Simulation summary

We ran scalar-relativistic r²SCAN on a neutral K atom interacting with a neutral Ba atom in vacuum (lowest state found, referenced to the free atoms) (remark: not checked against measurements) and found that its V(r = 1.2 Å) is 92.59 eV, its V(r = 1.3 Å) is 66.23 eV, its V(r = 1.4 Å) is 48.07 eV, its V(r = 1.5 Å) is 34.85 eV, its V(r = 1.6 Å) is 25.53 eV and its V(r = 1.8 Å) is 14.02 eV.
When an isolated neutral Ge–Ge atom pair (lowest state found, referenced to the free atoms) is calculated with scalar-relativistic CCSD(T) (remark: not checked against measurements), the V(r = 0.7 Å) is 529.8 eV, the V(r = 0.8 Å) is 297.4 eV, the V(r = 0.9 Å) is 170.9 eV, the V(r = 1 Å) is 102.1 eV, the V(r = 1.1 Å) is 62.81 eV and the V(r = 1.2 Å) is 39.23 eV.
We ran scalar-relativistic ωB97M-V on a neutral He atom interacting with a neutral Lu atom in vacuum (lowest state found, referenced to the free atoms) (remark: not checked against measurements) and found that its V(r = 2.4 Å) is 0.271 eV, its V(r = 2.6 Å) is 0.188 eV, its V(r = 2.8 Å) is 0.126 eV, its V(r = 3 Å) is 0.081 eV and its V(r = 3.25 Å) is 0.043 eV.
We ran scalar-relativistic PBE0 on an isolated neutral K–K atom pair (lowest state found, referenced to the free atoms) (remark: not checked against measurements) and found that its V(r = 1.8 Å) is 7.407 eV, its V(r = 2 Å) is 3.909 eV, its V(r = 2.2 Å) is 2.115 eV, its V(r = 2.4 Å) is 1.156 eV, its V(r = 2.6 Å) is 0.592 eV and its V(r = 2.8 Å) is 0.220 eV.